First-principles data

MgWO4 (space group I41/amd) by TPSS -> hole mass (harmonic mean over directions) 3.132 m_e
half-Heusler PtHfGe (space group F-43m) by r2SCAN meta-GGA -> hole mass (harmonic mean over directions) 0.306 m_e, shear modulus (Hill average) 68.72 GPa, Young's modulus (Hill average) 181.3 GPa, elastic constant C11 232.4 GPa, elastic constant C12 134.7 GPa
rhombohedral YOF, -2.4% biaxial strain in the (0001) plane by DFT (PBEsol) (remark: doubtful) -> hole mass (harmonic mean over directions) 3.087 m_e
Al5As4Sb (space group R3m) by DFT (PBEsol) -> hole mass (harmonic mean over directions) 0.267 m_e
normal spinel Ga2MgO4 by DFT (PBE) (remark: doubtful) -> hole mass (harmonic mean over directions) 1.475 m_e
Ga2PAs (space group Cm), +0.8% uniaxial strain along [001] by GLLB-SC -> hole mass (harmonic mean over directions) 0.215 m_e
zinc-blende AlAs (space group F-43m) by DFT-LDA -> hole mass (harmonic mean over directions) 0.231 m_e
rutile GeO2, +1.5% shear strain between [110] and [001] by DFT (PBE) -> hole mass (harmonic mean over directions) 1.349 m_e, energy relative to the unstrained cell 0.890 meV/atom, shear stress 1.944 GPa